DFT results

Formula & Space group & Theory & Result \\
\hline
tetragonal Ca2LaSnO & P4/mmm, no. 123 & r2SCAN meta-GGA & interband imaginary permittivity ε″ at 3 eV 11; interband imaginary permittivity ε″ at 5 eV 5.7 \\
tetragonal Co2NiPdN & P4/mmm, no. 123 & r2SCAN meta-GGA & interband imaginary permittivity ε″ at 3 eV 11; interband imaginary permittivity ε″ at 5 eV 8.9 \\
tetragonal ScNi4Ge2 & P4_2/mnm, no. 136 & r2SCAN meta-GGA & interband imaginary permittivity ε″ at 0.5 eV 91; interband imaginary permittivity ε″ at 0.75 eV 64; interband imaginary permittivity ε″ at 1 eV 35; interband imaginary permittivity ε″ at 1.25 eV 34; interband imaginary permittivity ε″ at 1.5 eV 24; interband imaginary permittivity ε″ at 2 eV 18 \\
tetragonal La3ScMg4 & P4/mmm, no. 123 & r2SCAN meta-GGA & interband imaginary permittivity ε″ at 3 eV 8.8; interband imaginary permittivity ε″ at 5 eV 4.3 \\
cubic YbBe13 & Fm-3c, no. 226 & r2SCAN meta-GGA & interband imaginary permittivity ε″ at 0.5 eV 82; interband imaginary permittivity ε″ at 0.75 eV 36; interband imaginary permittivity ε″ at 1 eV 22; interband imaginary permittivity ε″ at 1.25 eV 30; interband imaginary permittivity ε″ at 1.5 eV 26; interband imaginary permittivity ε″ at 2 eV 20 \\
TaV2Rh & P42/mmc & r2SCAN meta-GGA & interband imaginary permittivity ε″ at 0.5 eV 115; interband imaginary permittivity ε″ at 0.75 eV 82; interband imaginary permittivity ε″ at 1 eV 53; interband imaginary permittivity ε″ at 1.25 eV 55; interband imaginary permittivity ε″ at 1.5 eV 59; interband imaginary permittivity ε″ at 2 eV 42 \\
tetragonal MgSc4Se5 & I4/m, no. 87 & r2SCAN meta-GGA & interband imaginary permittivity ε″ at 0.5 eV 58; interband imaginary permittivity ε″ at 0.75 eV 22; interband imaginary permittivity ε″ at 1 eV 9.5; interband imaginary permittivity ε″ at 1.25 eV 5.5; interband imaginary permittivity ε″ at 1.5 eV 3.8; interband imaginary permittivity ε″ at 2 eV 1.9 \\
rhombohedral GaSn2 & R-3m, no. 166 & r2SCAN meta-GGA & interband imaginary permittivity ε″ at 3 eV 6.9; interband imaginary permittivity ε″ at 5 eV 3.3 \\